HSE06 gives ZrV2NbN4 (P4/mmm, No. 123) (remark: not the ground state; doubtful: it includes the strain energy of another functional's geometry) a formation energy of -1.38 eV per atom.
PBEsol predicts that LaPd2In (R-3m, No. 166) has a formation energy of -0.76 eV per atom.
RPA@r2SCAN gives SrMgTi2O6 (Fm-3m, No. 225) a formation energy of -3.05 eV per atom.
PET-MAD-S 1.6 (machine-learned potential) gives MoRu2Si (P4/mmm, No. 123) a formation energy of -0.34 eV per atom.
AM05 predicts that ZnNi2AuN (P4/mmm, No. 123) has a formation energy of -0.08 eV per atom.
PET-OMAD-S (machine-learned potential) gives SnPb4Se2Te3 (R3m, No. 160) a formation energy of -0.41 eV per atom.
r2SCAN+SOC gives CaMgAu2In2 (P-3m1, No. 164) a formation energy of -0.58 eV per atom.
HSE06 predicts that TaTi2Ru3 (P4/mmm, No. 123) has a formation energy of -0.85 eV per atom.